crystal	case	functional	remark	reaction energy at infinite separation of the adsorbed species [eV]
reaction Ru(EtCp)(dmpd)* → Ru(CH3C(CH2)CC(CH2)CH3)(EtCp)* + H* on Ru(10-11)	dmpd: 2,4-dimethylpentadienyl	rev-vdW-DF2	this method puts whole depositions too far uphill	-3.09
MoO2I* dissociation to MoOI* + O* at the (321) surface of molybdenum	-	r²SCAN+rVV10//rev-vdW-DF2	this method puts whole depositions too far uphill	-0.87